First-principles data

HSE06 run on hexagonal Hf3SnN2 [P63/mmc] finished: calculated bandgap = 0.0 eV